Computed values

When Mg₁₀Ni₃O₁₆ in C2/m, No. 12 is calculated with r2SCAN+U, the energy of formation is -2.4 eV/atom. We ran DFT (r2SCAN) on Cu₂ZnGeSe₂S₂ in Pmn2₁, No. 31 and found that its density is 5.03 g/cm³, its energy above competing phases is 7 meV/atom and its cohesive energy is 3.50 eV/atom. We ran DFT (r2SCAN) on Zr3Au4Sn4 in Immm and found that its energy of formation is -0.3 eV/atom. When the (101) surface of Na₂BeI₄ in I4̄2m, No. 121 is calculated with r2SCAN+rVV10, the semilocal electron affinity is 2.16 eV and the semilocal ionisation energy is 6.75 eV. We ran DFT (r2SCAN) on a neutral O vacancy in LaTa2O6 in R32 and found that its change of the net moment by a vacancy is 0.00 μB. When KW₄N₅ in P4/mmm, No. 123 is calculated with r2SCAN+rVV10, the shear modulus is 121 GPa and the Young's modulus is 284 GPa. When tritantalum pentanitride (Ta₃N₅) in Cmcm, No. 63 is calculated with r2SCAN+rVV10, the shear modulus is 109 GPa and the Young's modulus is 286 GPa. When lithium nickel vanadate (LiNiVO₄) in P4₁22, No. 91 (elements: metals) is calculated with r2SCAN+U, the energy of the cheapest swap of two unlike atoms is 0.10 eV. When BaPd₃Cu₂ in P6/mmm, No. 191 is calculated with DFT (r2SCAN), the bulk modulus is 105 GPa. We ran DFT (r2SCAN) on Y₁₂ScMg₄₅ in R3m, No. 160 and found that its energy of formation is -0.1 eV/atom. When the point defect Oᵢ in RbLaO(CO₃) in P6̄m2, No. 187 is calculated with DFT (r2SCAN), the change of the cell's net moment with one O atom added is 0.00 μB and the energy above rivals with one O atom added is 46 meV per atom. When full-Heusler Fe2TaAl in Fm-3m is calculated with DFT (r2SCAN), the theoretical band gap is 0.7 eV. We ran r2SCAN+rVV10 on Mg6NbSb2N9 in C2/m and found that its bulk modulus is 178 GPa. When GdFeSb17As5S36 in P1 is calculated with r2SCAN+rVV10, the bulk modulus is 23 GPa. We ran DFT (r2SCAN) on RuIr₃Zn₁₂ in P6̄m2, No. 187 and found that its net moment is 0.0 μB/atom. We ran DFT (r2SCAN) on Zn2Ti3O8 in P1 and found that its electron self-trapping energy is 0.43 eV, its depth of the self-trapped electron's level is 1.17 eV and its depth of the level of an electron self-trapped on Ti is 1.17 eV. When the (112) surface of lithium gallium ditelluride (LiGaTe₂) in P4̄m2, No. 115 is calculated with HSE06, as a correction to r2SCAN+rVV10 (remark: about 1.6 eV less on a face of like energy), the ionisation energy by HSE06 is 5.78 eV and the electron affinity by HSE06 is 4.27 eV. When Ag₂CdSiTe₃Se in Cm, No. 8 is calculated with r2SCAN+rVV10, the volume is 29 Å³/atom. When Y6O6(CN2)2Se in P-3m1 is calculated with DFT (r2SCAN), the energy of formation is -2.7 eV/atom. When the (211) surface of LaB₃N in I4/mmm, No. 139 is calculated with DFT (r2SCAN), the surface energy is 1.5 J/m2. We ran hybrid DFT (HSE06) on magnesium carbodiimide (MgCN₂) in R3̄m, No. 166 and found that its theoretical band gap is 5.2 eV. When SrPdSe in Cmcm, No. 63 is calculated with DFT (r2SCAN), the energy of formation is -1.3 eV/atom. We ran DFT (r2SCAN) on Ti₃Ta₂Re₄Pd in P4/mmm, No. 123 and found that its volume is 16 Å³/atom. We ran DFT (r2SCAN) on CuInSi2P4 in I-4 and found that its electronic permittivity by r2SCAN is 11.28. We ran r2SCAN+U+rVV10 on Cu2O in Pbcm and found that its theoretical least direct gap is 0.98 eV. Measurements on Cu2O (Pn-3m) find a band gap of 2.1 eV (direct). We ran r2SCAN+rVV10 on the (10-10) surface of SrIn2P2 in P63/mmc and found that its surface energy is 0.8 J/m2. When the (001) surface of DyIn₃O₆ in I2₁2₁2₁, No. 24 is calculated with DFT (r2SCAN), the surface energy is 2.1 J/m2. We ran DFT (r2SCAN) on MnFeGe in P6̄2m, No. 189 and found that its density is 7.74 g/cm³, its energy above competing phases is 31 meV/atom, its cohesive energy is 4.05 eV/atom and its states at Fermi level is 0.61 per eV per atom. When Sr₃SbBO₃ in P6₃/mmc, No. 194 is calculated with DFT (r2SCAN), the energy of formation is -2.6 eV/atom. We ran r2SCAN+rVV10 on TaGa₃ in I4/mmm, No. 139 and found that its energy of formation is -0.2 eV/atom. We ran r2SCAN+rVV10 on Pt8CuAg15 in Cm and found that its shear modulus is 46 GPa and its Young's modulus is 126 GPa. When Li2Zn5RuMo16O56 in P1 is calculated with DFT (r2SCAN) (remark: the magnetic order is undecided), the largest atomic moment is 1.98 μB, the magnetisation is 0.03 T and the lead of parallel spins over the best other order is 0.0 meV per magnetic atom.